| crystal | case | functional | remark | ¹¹⁵In NQCC (C_Q) [MHz] |
|---|---|---|---|---|
| glassy InGaZnO₄ | In atom (bonded to 5 O; to 6 O without the defect; 2.60 Å from the defect) at an O vacancy (charge +2; the missing O was bonded to 3 In and 1 Ga; nearest metals Ga at 2.2 Å, In at 2.2 Å, In at 2.3 Å, In at 2.6 Å and Ga at 3.4 Å) | LAK on r2SCAN geometries | such values missed their lab check, which had only other elements; a learned potential made the glass; the sign means little, as η is near 1 | 289 |